DFT results

The reaction EtSH → SEt* + H* (by S-H scission, on the surface's metal atoms; EtSH = ethanethiol) on bare TiN(100) surface (1.16 nm² supercell) was studied in RPBE//r2SCAN+rVV10 (remark: not checked against measurements), where its energy of the adsorbed products relative to the separated reactants equals -0.14 eV.
H2 adsorbed on a full inhibitor layer of acetylacetone (enol) (bound by Hacac → C5H7O2* + ½ H2; 2.5 per nm²) on bare (0001) face of ruthenium (surface cell area 1.57 nm², p = 10 Pa) was studied in transition-state theory on optB88-vdW//r2SCAN+rVV10 (remark: r2SCAN+rVV10 missed its lab check on layers' densities and losses; the adsorbed molecule has a nearly broken bond), where its log10 θ_mol,eq (fractional, non-reactive) at 250 °C equals -8.2.
the reactant complex of the gas-phase protolysis MoO2Cl2 + (CH3)2NNH2 → MoO2(CH3N(CH3)NH)Cl + HCl (singlet state) was studied in ωB97X-D3(BJ), where its Mo-Cl bond length (bond that breaks during the reaction) equals 2.34 Å, its Mo–Cl Mayer BO (bond cleaved in the reaction) equals 0.88, its H-N bond length (bond that breaks during the reaction) equals 1.02 Å, its H–N Mayer BO (bond cleaved in the reaction) equals 0.97, its Mo–N distance (bond formed in the reaction) equals 2.32 Å and its MBO of the Mo–N bond that forms in the reaction equals 0.48.
Within LAK on r2SCAN geometries, the O atom (of those within 4 Å) whose 1s level changes most at interstitial H (charge -1) in amorphous In-Ga mixed oxide with a molar In-to-Ga ratio of 1:5 (remark: such values missed their lab check; a learned potential made the glass; some sites include a lasting rearrangement of the glass; most sites probably have a lower form) is found to have a mean absolute ¹⁷O NQCC (C_Q) of 8 oxygen sites of 4.77 MHz, a minimum absolute nuclear quadrupole coupling constant C_Q of oxygen-17 among 8 sites of 2.18 MHz, a ¹⁷O C_Q magnitude (max of 8 sites) of 6.26 MHz, a ¹⁷O NQCC (C_Q) magnitude scatter (1σ, N = 8 sites) of 1.19 MHz, a size of the quadrupole coupling C_Q of ¹⁷O (mean over the 4 sites where it's bonded to 3 Ga) of 5.29 MHz and an average magnitude of C_Q = e²qQ/h for ¹⁷O over the 3 sites with a bonding environment of 1 In and 2 Ga of 4.93 MHz.